Calculated properties

SevenNet-0 (machine-learned potential) gives trigonal MnFe2Ni9 (space group P-3m1, #164) ((0001) biaxial strain, ε = -0.75%) a strain energy per atom of 1.139 meV per atom and an average of the two in-plane principal stresses (tension taken as positive) of -2.234 GPa.
DFT-r2SCAN gives hexagonal ZnGa2PbO6 (space group P-6m2, #187) a formation energy from the elements of -1.20 eV/atom.